Simulation summary

| Crystal | Symmetry | Functional | Theoretical minimum direct band gap [eV] |
|---|---|---|---|
| YFeB<sub>2</sub>O<sub>6</sub> | R-3 | r²SCAN+U | 2.84 |
| P<sub>5</sub>Br<sub>3</sub>O<sub>9</sub> | R3m | r²SCAN+D4 | 4.09 |